Simulation summary

1. Si0.5Ge0.5(100)-(2×1), with one H on each dimer atom versus amorphous Al2O3 with 7.2 OH per nm², initial uptake of SiH2Cl2 with no inhibitor, at 10 Pa precursor: transition-state theory on r2SCAN+rVV10 (no better than guessing on published processes) (remark: this method missed its lab check on sticking probabilities; first steps on ideal surfaces, not a film's selectivity; one patch of a glass that a learned potential made; the limits are for a further step that takes 1 s or no time; the slab has a lower form; this approach missed its lab check on selectivity; uptake on Al2O3 may be too high) lower bound on log₁₀ of the uptake rate on H-passivated SiGe relative to that on Al2O3 (T = 400 °C) -14.2, lower bound on log₁₀ of the uptake rate on H-passivated SiGe relative to that on Al2O3 (T = 500 °C) -12.7, lower bound on log₁₀ of the uptake rate on H-passivated SiGe relative to that on Al2O3 (T = 600 °C) -11.3, upper bound of the log10 uptake rate on hydrogen-terminated SiGe relative to Al2O3 at 400 °C -12.1, upper bound of the log10 uptake rate on hydrogen-terminated SiGe relative to Al2O3 at 500 °C -10.8, upper bound of the log10 uptake rate on hydrogen-terminated SiGe relative to Al2O3 at 600 °C -9.7